First-principles data

## LiBiW$_{2}$O$_{8}$ (P2/c, #13)
r²SCANh results
computed E$_{gap}$: 3.28 eV

## Cs3MnO3 (P-1)
DFT-r2SCAN results
computed E$_{gap}$: 1.17 eV